DFT results

B4CrFe2Mg (Pmmm, orthorhombic) | SOGGA | net magnetic moment μ 0.3 μB/atom
Al4Fe7Ga (P-3m1, trigonal) | HLE17 | net magnetic moment μ 1.4 μB/atom
CoO6PdSr (P-31c, trigonal) | DFT (PBEsol) | net magnetic moment μ 0.3 μB/atom
CuH6PbTi (F-43m, cubic) | DFT (PBEsol) | net magnetic moment μ 0.1 μB/atom